Computed values

1. monoclinic zirconia, at 7.5 GPa: DFT (PBEsol) ΔH relative to P42/nmc -4.090 meV atom⁻¹
2. HfO2 (space group Pca21), at 8 GPa: DFT (r2SCAN) (remark: doubtful: it includes the strain energy of another functional's geometry) ΔH relative to P42/nmc -25.02 meV atom⁻¹